Calculated properties

* Fe(OH)Cl (P2_1/c, no. 14): r2SCAN+U+rVV10 shifted to the HSE06 gap n(589 nm) nearly ⊥ ab 1.81, b-axis refractive index at 589 nm 1.82, refractive index at 589 nm for light polarized at 6° to a 1.85
* C9H12CuN2O7 (P-1, no. 2): r2SCAN+rVV10 shifted to the HSE06 gap n (λ = 589 nm, E at 41° to b) 1.46, n (λ = 589 nm, E at 51° to b) 1.74, refractive index at 589 nm for light polarized at 49° to a 1.79
* RbNaO (P4/nmm, no. 129): r2SCAN shifted to the HSE06 gap ordinary index no at 589 nm (E ⊥ c) 1.77, real part of the refractive index for E ∥ c at 589 nm 1.79
* Tl2SrTa2O7 (C2/m, no. 12): r2SCAN+rVV10 shifted to the HSE06 gap refractive index at 589 nm for light polarized at 43° to a 2.27, b-axis refractive index at 589 nm 2.31, refractive index (589 nm, 32° from c) 2.38